Task: estimate the DFT-r2SCAN result for LiZn<sub>2</sub>AlSe<sub>4</sub> (I-4).
Answer: mean electron mass 0.19 electron masses

Q: What does PET-OMat-S (machine-learned potential) give for W3Mo3Pt2 (P-4m2)?
A: The energy of formation is -0.05 eV per atom.